Simulation summary

Within PET-OMat-S+D3(BJ) (machine-learned potential), an ultrathin sheet of hexagonal PbZnTe2 (#186) (2-layer-thick film) is found to have a cleaving energy of 0.34 J/m2.

An ultrathin sheet of tetragonal CuSnO2 (#99) (4-layer-thick film) was studied in rev-vdW-DF2 (remark: doubtful), where its cleaving energy equals 0.37 J/m2.

A sheet of 3R-MoS2 (R3m) (1 layer) was studied in PET-OMat-S+D3(BJ) (machine-learned potential), where its cleaving energy equals 0.48 J/m2.

Within PET-OMat-S+D3(BJ) (machine-learned potential), an ultrathin sheet of trigonal WSeS (tungsten sulfoselenide) (#164) (2-layer-thick film) is found to have a cleaving energy of 0.55 J/m2.

An ultrathin sheet of rhombohedral InSe (indium monoselenide) (#160) (3-layer-thick film) was studied in PET-OMat-S+D3(BJ) (machine-learned potential), where its cleaving energy equals 0.33 J/m2.

Within PET-MAD-S 1.6+D3(BJ) (machine-learned potential), an ultrathin sheet of rhombohedral Sb2SSeTe (#160) (3-layer-thick film) is found to have a cleaving energy of 0.36 J/m2.

Within rVV10, an ultrathin sheet of monoclinic SnGeSSe (#6) (1L nanosheet) is found to have a cleaving energy of 0.46 J/m2.

Within LDA, an ultrathin sheet of monoclinic Bi5SbTe9 (#8) (2-layer-thick film) is found to have a cleaving energy of 0.29 J/m2.

An ultrathin sheet of rhombohedral TaS2 (tantalum disulfide) (#166) (2-layer-thick film) was studied in PBE+D3(BJ), where its cleaving energy equals 0.55 J/m2.

Within rev-vdW-DF2, an ultrathin sheet of monoclinic WMoO6 (#6) (1L nanosheet) is found to have a cleaving energy of 0.30 J/m2.

An ultrathin sheet of monoclinic FeNbSe4 (#8) (3-layer-thick film) was studied in PBE+D3(BJ) (remark: doubtful), where its cleaving energy equals 0.54 J/m2.

Within PBE+D3(BJ), an ultrathin sheet of hexagonal MoPI (#186) (3-layer-thick film) is found to have a cleaving energy of 1.31 J/m2.

Within vdW-DF-C09, an ultrathin sheet of beta-zirconium nitride chloride (1L nanosheet) is found to have a cleaving energy of 0.31 J/m2.

A sheet of MoReS4 (C2/m) (1 layer) was studied in optB88-vdW, where its cleaving energy equals 0.50 J/m2.

Within PBE+D3(BJ), an ultrathin sheet of beta-gallium selenide (#194) (3-layer-thick film) is found to have a cleaving energy of 0.31 J/m2.

Within PBE+D3(BJ), a sheet of TiSSe (P3m1) (1 layer) is found to have a cleaving energy of 0.53 J/m2.

Within PBE+D3(BJ), an ultrathin sheet of rhombohedral Ni2SeTe (#160) (3-layer-thick film) is found to have a cleaving energy of 0.81 J/m2.

Within PBE+D3(BJ), an ultrathin sheet of trigonal CrI3 (chromium triiodide) (#151) (2-layer-thick film) is found to have a cleaving energy of 0.28 J/m2.

Within SevenNet-l3i5+D3(BJ) (machine-learned potential), an ultrathin sheet of monoclinic H4SnN2F2 (#12) (1L nanosheet) is found to have a cleaving energy of 0.52 J/m2.

Within PBE+D3(BJ), a sheet of CuZnAsBr (R3m) (4 layers) (remark: doubtful) is found to have a cleaving energy of 0.35 J/m2.

Within PBE+D3(BJ), a sheet of InSbSeTe2 (R3m) (2 layers) is found to have a cleaving energy of 0.48 J/m2.

Within PBE+D3(BJ), a sheet of AsSbI6 (R3) (1 layer) is found to have a cleaving energy of 0.22 J/m2.

Within LDA, an ultrathin sheet of trigonal HfSSe (#156) (2-layer-thick film) is found to have a cleaving energy of 0.27 J/m2.

An ultrathin sheet of tungstenite (tungsten disulfide) (#194) (4-layer-thick film) was studied in LDA, where its cleaving energy equals 0.34 J/m2.